{"compound": "orthorhombic MgZn3Se2Te2", "space_group": "Amm2, orthorhombic", "method": "DFT-PBEsol", "E_form [eV atom⁻¹]": -0.62}
{"compound": "BaIrPdO6", "space_group": "P312", "method": "DFT-HSE06", "E_form [eV atom⁻¹]": -1.06}